- Ti3AlN (Cmcm): r²SCAN net moment 0.00 μB per atom
- tetragonal MgN₂Zr (I4₁/amd, No. 141): HSE06 net moment 0.00 μB per atom
- hexagonal Al₂BaZn₃ (P6/mmm, No. 191): r2SCAN+rVV10 net moment 0.00 μB per atom
- orthorhombic Al₃LaO₇Sr (Cmm2, No. 35): r²SCAN net moment 0.00 μB per atom